MnIn2GeO6 (R3), neutral indium vacancy (site 2 of 2), 40-atom cell, from the pure elements by DFT (r2SCAN) => defect formation enthalpy ΔHf 3.9 eV
MnAuZn2 (I-4m2), neutral manganese-on-zinc antisite (site 2 of 2), 32-atom cell, from the pure elements by DFT (PBEsol) => defect formation enthalpy ΔHf 0.8 eV
Ti2NbGe2 (P4/mbm), neutral niobium vacancy, 40-atom cell, from the pure elements by vdW-DF-cx (remark: doubtful: it includes the strain energy of another functional's geometry) => defect formation enthalpy ΔHf 3.0 eV
Rb2KAu3Bi2 (R-3m), neutral rubidium-on-potassium antisite, 32-atom cell, from the pure elements by hybrid DFT (HSE06) (remark: doubtful: it includes the strain energy of another functional's geometry) => defect formation enthalpy ΔHf -0.1 eV
IrNi2CuAl4 (Pmm2), neutral iridium vacancy (next to 8 Al, 3 Cu and 3 Ir), 32-atom cell, from the pure elements by PET-OMat-S (machine-learned potential) => defect formation enthalpy ΔHf 1.5 eV
Y2Pt5Si2 (P4/mmm), neutral platinum vacancy (next to 2 Si), 36-atom cell, from the pure elements by DFT (r2SCAN) => defect formation enthalpy ΔHf 1.8 eV
Ba2SnTe3 (P-3m1), neutral tin vacancy, 24-atom cell, from the pure elements by DFT (LDA) (remark: doubtful: it includes the strain energy of another functional's geometry) => defect formation enthalpy ΔHf 2.9 eV
WSTe, neutral tungsten-on-tellurium antisite in a sheet, 48-atom cell, from the pure elements by DFT (PBEsol) => defect formation enthalpy ΔHf 5.1 eV
ordered Sb2S0.5Se1.5Te (Cm), neutral antimony vacancy (site 3 of 4), 30-atom cell, from the pure elements by MACE-MPA-0+D3(BJ) (machine-learned potential) => defect formation enthalpy ΔHf 1.5 eV
Ba2In3Ga4Sn (P-4m2), neutral gallium vacancy (site 3 of 3), 30-atom cell, from the pure elements by SG4 (remark: doubtful: it includes the strain energy of another functional's geometry) => defect formation enthalpy ΔHf 0.8 eV
Ag2CuSnTe4 (I-42m), neutral tin-on-copper antisite, 32-atom cell, from the pure elements by SevenNet-l3i5 (machine-learned potential) => defect formation enthalpy ΔHf -0.3 eV
Mg14AgIn (P4/mmm), neutral nitrogen in an interstitial position, 32-atom cell, from the pure elements by r2SCAN-L (remark: doubtful: it includes the strain energy of another functional's geometry) => defect formation enthalpy ΔHf -1.5 eV
Hf3Ta4NbC8 (Cm), neutral niobium-on-hafnium antisite (site 2 of 3), 48-atom cell, from the pure elements by DFT (r2SCAN) => defect formation enthalpy ΔHf 1.0 eV
Ti2NbCN2 (I4mm), neutral nitrogen vacancy (next to 4 Nb and 2 Ti), 54-atom cell, from the pure elements by MACE-MPA-0 (machine-learned potential) => defect formation enthalpy ΔHf 2.1 eV
SrAuP (I-4m2), neutral phosphorus vacancy, 30-atom cell, from the pure elements by vdW-DF2 (remark: doubtful: it includes the strain energy of another functional's geometry) => defect formation enthalpy ΔHf 1.0 eV
SnSi6C (P3m1), neutral C-on-Si antisite (site 2 of 6), 32-atom cell, from the pure elements by DFT (r2SCAN) => defect formation enthalpy ΔHf 1.3 eV
Nb4Cr4CN3 (Amm2), neutral C interstitial, 24-atom cell, from the pure elements by hybrid DFT (HSE06) (remark: doubtful: it includes the strain energy of another functional's geometry) => defect formation enthalpy ΔHf 0.9 eV
NbW3Se5Te3 (P3m1), neutral native tungsten interstitial, 36-atom cell, from the pure elements by vdW-DF (remark: doubtful: it includes the strain energy of another functional's geometry) => defect formation enthalpy ΔHf 3.5 eV
Fe3Co2Pt3Ni4 (Pm), neutral Ni vacancy (next to 2 Co, 4 Fe and 6 Ni), 24-atom cell, from the pure elements by hybrid DFT (HSE06) (remark: doubtful: it includes the strain energy of another functional's geometry) => defect formation enthalpy ΔHf 2.2 eV
Sr3MnN3 (Cmcm), neutral nitrogen vacancy (site 2 of 2), 28-atom cell, from the pure elements by PET-OMat-S (machine-learned potential) => defect formation enthalpy ΔHf 2.5 eV
LaPd6Te2 (Cm), neutral Pd-on-Te antisite (5-fold site), 36-atom cell, from the pure elements by PET-OMAD-S (machine-learned potential) => defect formation enthalpy ΔHf 2.6 eV
Ba3Sr3Ca8 (P-1), neutral strontium vacancy (next to 4 Ba, 6 Ca and 2 Sr), 28-atom cell, from the pure elements by OFR2 (remark: doubtful: it includes the strain energy of another functional's geometry) => defect formation enthalpy ΔHf 0.9 eV
La2AuGe (P4/mmm), neutral La-on-Au antisite, 32-atom cell, from the pure elements by DFT (r2SCAN) (remark: doubtful: it includes the strain energy of another functional's geometry) => defect formation enthalpy ΔHf 2.5 eV
ordered InP0.5As0.5 (Cm), neutral arsenic-on-indium antisite (site 2 of 4), 32-atom cell, from the pure elements by hybrid DFT (HSE06) => defect formation enthalpy ΔHf 2.2 eV
Hf4Zr2C3N3 (Pmm2), neutral hafnium vacancy (site 3 of 4), 24-atom cell, from the pure elements by DFT (PBEsol) => defect formation enthalpy ΔHf 6.8 eV
CrTiCN (P-1), neutral chromium vacancy (next to 4 C and 2 N), 32-atom cell, from the pure elements by DFT (PBEsol) => defect formation enthalpy ΔHf 3.8 eV
Sr8In2P (P-1), neutral native indium interstitial, 33-atom cell, from the pure elements by MACE-MPA-0 (machine-learned potential) => defect formation enthalpy ΔHf -0.7 eV
Ca4Ag3Bi8 (P-4m2), neutral bismuth vacancy (site 2 of 4), 30-atom cell, from the pure elements by BLYP (remark: doubtful: it includes the strain energy of another functional's geometry) => defect formation enthalpy ΔHf -0.5 eV
ZrTiMoIr (F-43m), neutral titanium-on-iridium antisite, 32-atom cell, from the pure elements by r2SCAN+SOC => defect formation enthalpy ΔHf 2.0 eV
NaSr2RuO6 (P21/c), neutral strontium-on-sodium antisite, 40-atom cell, from the pure elements by PET-OMat-S (machine-learned potential) => defect formation enthalpy ΔHf -2.7 eV
Sc7NiCl12 (R-3), neutral native scandium interstitial, 40-atom cell, from the pure elements by optPBE-vdW (remark: doubtful: it includes the strain energy of another functional's geometry) => defect formation enthalpy ΔHf 1.2 eV
Cd2Hg2Zn3Te7 (Cm), neutral cadmium-on-mercury antisite (site 2 of 2), 42-atom cell, from the pure elements by optB88-vdW (remark: doubtful: it includes the strain energy of another functional's geometry) => defect formation enthalpy ΔHf -0.8 eV